2H-phase WS2 (P63/mmc) with 2% Nb-for-W substitution (dopant concentration 3.7×10²⁰ cm⁻³), bulk layered material, ordered neutral dopants, lattice constants fixed at pristine r2SCAN+rVV10 values, SOC neglected by r2SCAN on r2SCAN+rVV10 geometries (remark: not checked against measurements) => εv − εF for the undoped host with a jellium background at matched hole concentration 0.268 eV